Calculated properties

With B3LYP, we obtain for KOCN in R3m, #160 a magnetic moment of 0.00 μB/atom. With G0W0 from r²SCAN (with r²SCAN's spin-orbit coupling added), we obtain for stibiocolumbite (NbSbO4) a calculated direct QP gap (G₀W₀+SOC) of 4.29 eV and a calculated difference between the direct and fundamental band gaps (G0W0+SOC) of 0.18 eV. Calculations on Sr3Al4Ge4 in Immm with r2SCAN yield a magnetic moment of 0.00 μB/atom. With PBE0, we obtain for Cs2ZrSeCl4 in P4mm a calculated Eg (direct) of 4.02 eV and a calculated density of 3.20 g cm⁻³. Calculations on CaMg2Si2 in P4/mmm, #123 with phonons alone in PBEsol, at 300 K yield an electron λ_mfp(300 K) of 15.7 nm. With PBEsol with the coupling to phonons, we obtain for HfZrN2 in R-3m, #166 an electronic heat capacity coefficient γel of 4.94 mJ/(mol K²). With r2SCAN, we obtain for NbNiTe2 in Pmna a minimum principal-axis plasma energy ħω_p,min of 0.93 eV, a plasmonic FOM (−Re ε/Im ε) at 633 nm of 0.00, an intermediate principal plasma energy normalized to the largest of 0.43 and a ⟨ε2^inter⟩ (λ = 800–2500 nm) of 11.8. Calculations on In2Se3 in P-3m1, #164 with HSE06+D3, of the electrons alone, at long wavelengths yield a birefringence of 0.316 and an optical refractive index of 2.943.